BEEF-vdW gives a monoclinic As1 H1 Sr1(110) slab (No. 11) (d_slab = 6.3 Å) an electron affinity of 2.6 eV.